Calculated properties

r²SCAN+D3(BJ) predicts that a 2D form of Hf2S3Te (C2/m) (3L) (remark: doubtful) has an EA of 5.04 eV. HSE06 hybrid DFT predicts that a (100)-oriented HgAg2GeTe4 surface (I-42m) (15.8 Å slab) has an EA of 4.82 eV. r²SCAN+D4 predicts that a 2D form of InBiSb2Se6 (Cm) (1-layer slab) (remark: doubtful) has an EA of 4.61 eV. r²SCAN+D3(BJ)-ATM predicts that the (11-20) surface of GaAl3N3As (P3m1) (6.5 Å film) has an EA of 3.59 eV. HISS gives a (010)-oriented B5P2AsSb2 surface (Imm2) (6.8 Å slab) an EA of 4.40 eV. DFT (PBEsol) predicts that the (100) face of CsPbBr3 (cesium lead bromide) (Cmcm) (8.9 Å slab) has an EA of 2.99 eV. r²SCAN+D3(BJ) predicts that a 2D form of Pd2S3 (palladium sulfide) (Pmmn) (2L) has an EA of 4.71 eV. r²SCAN+rVV10 predicts that the (010) face of Pb5SnS6 (lead tin sulfide) (C2/m) (18.7 Å slab) has an EA of 3.93 eV.